Calculated properties

formula & case & method & remark & reaction energy of the ligand's uptake [eV] \\
\hline
ZrO2(-111) (monoclinic, fluorinated surface, 18.0 F/nm²) & reaction Zr* + F* + Hdmae(g) → Zr(dmae)* + HF(g) (dmae = 2-dimethylaminoethoxide) at a top Zr atom (originally bonded to 6 F; already out on the surface, 6.4 Å from its lattice site), for a reconstructed variant of the surface, lateral cell area 1.33 nm² & ωB97M-V//r2SCAN+rVV10 & not checked against measurements; the surface has many rebuilt forms, and lower ones may exist; the surface is metastable, as it has a lower form & -1.08 \\